DFT results

We ran HISS + one-dimensional multiphonon theory with HSE06 coupling on a substitutional rhenium impurity at the hafnium site in m-hafnium oxide (total magnetic moment 0 μB for q = +3 and 1 μB for q = +2) (remark: the host also self-traps holes; the repulsion is overstated; such values missed their lab check badly, and real capture can be far faster) and found that its hole-capture cross section of the +2 charge state at 300 K, direct multiphonon process is 1.2e-23 cm².